[r2SCAN with HSE06 band edges] Tl on Ge(111): n-type barrier height = 0.611 eV, p-type barrier height = 0.0420 eV
[r2SCAN+rVV10 with HSE06 band edges] Im-3 IrP3(100) with a Fm-3m Ag(100) overlayer (remark: this method failed a lab check: a barrier's change between two metals on one substrate): n-type barrier height = 0.899 eV, p-type barrier height = -0.204 eV
[r2SCAN+rVV10 with HSE06 band edges] Ia-3 AgSbF6(100) with a Fm-3m Au(100) overlayer, lattice match 3 (remark: this method failed a lab check: a barrier's change between two metals on one substrate): n-type barrier height = 1.10 eV, p-type barrier height = 2.24 eV
[r2SCAN+rVV10 with HSE06 band edges] P2_12_12_1 BaSiO3(001) with a P6_3/mmc Ti2AlN(0001) overlayer (remark: this method failed a lab check: a barrier's change between two metals on one substrate): n-type barrier height = 1.20 eV, p-type barrier height = 5.26 eV
[r2SCAN with HSE06 band edges] AlGaSb2(110) contacted by Tb (remark: this method failed a lab check: a barrier's change between two contacts on one III–V crystal; this method failed a lab check: a barrier's change between two nitrides or other such compounds on Si or Ge; 4f levels left out): n-type barrier height = 0.316 eV, p-type barrier height = 0.532 eV
[r2SCAN+rVV10 with HSE06 band edges] F-43m CdSe(110) with a Fd-3m LiGa(110) overlayer (remark: this method failed a lab check: a barrier's change between two metals on one substrate): n-type barrier height = -0.815 eV, p-type barrier height = 2.21 eV
[r2SCAN+rVV10 with HSE06 band edges] Pnma YScO3(110) with a P6_3/mmc Zn(10-10) overlayer (remark: this method failed a lab check: a barrier's change between two metals on one substrate): n-type barrier height = 2.74 eV, p-type barrier height = 3.57 eV
[r2SCAN+rVV10 with HSE06 band edges] monolayer MoSSe (S side down) on NbS2 (remark: this method failed a lab check: a barrier's change between two contacts, against spectra): n-type barrier height = 1.51 eV, p-type barrier height = 0.440 eV
[r2SCAN+rVV10 with HSE06 band edges] Im-3m Nb(111) on Fm-3m ZrO2(111), fit 2 (remark: this method failed a lab check: a barrier's change between two metals on one substrate): n-type barrier height = 0.924 eV, p-type barrier height = 4.07 eV
[r2SCAN+rVV10 with HSE06 band edges] P2_1/m V2O5(001) with a Pm-3m HoHg(100) overlayer (remark: this method failed a lab check: a barrier's change between two metals on one substrate; 4f levels left out): n-type barrier height = 0.210 eV, p-type barrier height = 2.62 eV
[r2SCAN+rVV10 with HSE06 band edges] R-3 MnTiO3(0001) with a Fm-3m Ag(111) overlayer (remark: this method failed a lab check: a barrier's change between two metals on one substrate): n-type barrier height = 1.56 eV, p-type barrier height = 1.79 eV
[r2SCAN+rVV10 with HSE06 band edges] F-43m GaSb(110) with a Pnma Ir2Si(010) overlayer (remark: this method failed a lab check: a barrier's change between two metals on one substrate): n-type barrier height = 0.200 eV, p-type barrier height = 0.414 eV
[r2SCAN+rVV10 with HSE06 band edges] Ia-3 Mg3P2(100) with a Fm-3m NbN(100) overlayer (remark: this method failed a lab check: a barrier's change between two metals on one substrate): n-type barrier height = 0.629 eV, p-type barrier height = 1.60 eV
[r2SCAN+rVV10 with HSE06 band edges] P-6m2 LiPd(0001) on P63/mmc K3Sb(0001) (remark: this method failed a lab check: a barrier's change between two metals on one substrate): n-type barrier height = 0.563 eV, p-type barrier height = 0.305 eV
[r2SCAN+rVV10 with HSE06 band edges] Sn(100)/TiO2-terminated SrTiO3(001) interface: n-type barrier height = 0.125 eV
[r2SCAN+rVV10 with HSE06 band edges] R-3m PdCoO2(01-12) on F-43m ScNiSb(110) (remark: this method failed a lab check: a barrier's change between two metals on one substrate): n-type barrier height = 0.387 eV, p-type barrier height = -0.0268 eV
[r2SCAN+rVV10 with HSE06 band edges] Cu(001) on Cu2O(111) (cuprite structure): n-type barrier height = 1.14 eV
[r2SCAN+rVV10 with HSE06 band edges] P4mm PbTiO3(210) with a Fm-3m LuS(100) overlayer (remark: this method failed a lab check: a barrier's change between two metals on one substrate): n-type barrier height = 0.235 eV, p-type barrier height = 2.62 eV
[r2SCAN+rVV10 with HSE06 band edges] HfSiS/1L-α-In2Se3 (octahedral In down) (remark: this method failed a lab check: a barrier's change between two contacts, against spectra): n-type barrier height = -0.203 eV, p-type barrier height = 1.74 eV
[r2SCAN with HSE06 band edges] CdS(0001) contacted by TiAl (remark: this method failed a lab check: a barrier's change between two contacts on one III–V crystal; this method failed a lab check: a barrier's change between two nitrides or other such compounds on Si or Ge): n-type barrier height = -0.341 eV, p-type barrier height = 2.50 eV
[r2SCAN with HSE06 band edges] Si(001) contacted by Yb: n-type barrier height = 0.0839 eV, p-type barrier height = 1.04 eV [experimental value: Yb on Si: Schottky barrier for holes = 0.64 eV ((100) face, p-type, polycrystalline contact, I-V)]
[r2SCAN+rVV10 with HSE06 band edges] Fm-3m GeTe(100) with an I4/mmm TiAl3(001) overlayer (remark: this method failed a lab check: a barrier's change between two metals on one substrate): n-type barrier height = 0.299 eV, p-type barrier height = -0.0178 eV
[r2SCAN+rVV10 with HSE06 band edges] Pnnm Bi2O2S(021) with a P6/mmm YSi2(11-20) overlayer (remark: this method failed a lab check: a barrier's change between two metals on one substrate): n-type barrier height = -0.521 eV, p-type barrier height = 1.86 eV
[r2SCAN+rVV10 with HSE06 band edges] Co(0001)/CaF2(110) interface: n-type barrier height = 4.36 eV
[r2SCAN+rVV10 with HSE06 band edges] C2 BaTi2O5(10-1) with a Pm-3m ScPt3(110) overlayer (remark: this method failed a lab check: a barrier's change between two metals on one substrate): n-type barrier height = 0.294 eV, p-type barrier height = 3.28 eV
[r2SCAN+rVV10 with HSE06 band edges] I4/mmm Pt2Si(101) on P-3m1 HfS2(0001) (remark: this method failed a lab check: a barrier's change between two metals on one substrate): n-type barrier height = 0.303 eV, p-type barrier height = 1.54 eV
[r2SCAN+rVV10 with HSE06 band edges] P6_3/mmc InSe(0001) with a Fm-3m Ca(111) overlayer (remark: this method failed a lab check: a barrier's change between two metals on one substrate): n-type barrier height = 0.942 eV, p-type barrier height = 0.180 eV
[r2SCAN+rVV10 with HSE06 band edges] monolayer MoSe2 on Fe(100) (remark: this method failed a lab check: a barrier's change between two contacts, against spectra): n-type barrier height = 0.508 eV, p-type barrier height = 1.30 eV
[r2SCAN with hybrid band edges] a-GeO1.45N0.36 on top of GaN (remark: a learned potential made the glass; this method failed a lab check: barrier for electrons): ΔE_c (barrier for electrons) = 0.896 eV
[r2SCAN+rVV10 with HSE06 band edges] Pnma LaYO3(110) with a Fm-3m Ca(111) overlayer (remark: this method failed a lab check: a barrier's change between two metals on one substrate): n-type barrier height = 2.00 eV, p-type barrier height = 4.36 eV
[r2SCAN+rVV10 with HSE06 band edges] C222_1 Y3TaO7(110) with a Fm-3m Ag(111) overlayer (remark: this method failed a lab check: a barrier's change between two metals on one substrate): n-type barrier height = 1.57 eV, p-type barrier height = 3.50 eV
[r2SCAN+rVV10 with HSE06 band edges] P6_3/mmc MoTe2(0001) with a Pm-3m ScPt(110) overlayer, lattice match 2 (remark: this method failed a lab check: a barrier's change between two metals on one substrate): n-type barrier height = 0.295 eV, p-type barrier height = 0.913 eV